{"compound": "Zr2VN3", "space_group": "P-3m1", "system": "C substituting for N (next to 3 V and 3 Zr), 1 in 12", "method": "DFT (LDA)", "remark": "doubtful", "DOS within ~0.4 eV of EF [states/eV per atom]": 0.438}